Calculated properties

[r²SCAN+rVV10] unsupported (01-12) slab of corundum-type α-Al2O3 (space group R-3c) containing 8 cation layers, indexed on a 4.8 × 4.8 × 13.0 Å cell, 2×2 cell, bare, doped with 1 Y for Al per 97 Å² cell, dopants in the middle layers (remark: not checked against measurements): mean effective coordination number of Y = 5.4, mean bond length of Y = 2.137 Å, mean Bader charge of Y = 2.18 e, mean change in the bond vectors far from the dopants = 0.02 Å